- LaB6 (lanthanum hexaboride) in Pm-3m, (1 1 0) slab, 11.8 Å thin film: GGA-PBE nearest-neighbor distance averaged over all atoms 1.866 Å, geometric slab thickness excluding atomic radii 10.53 Å, minimum interatomic distance 1.660 Å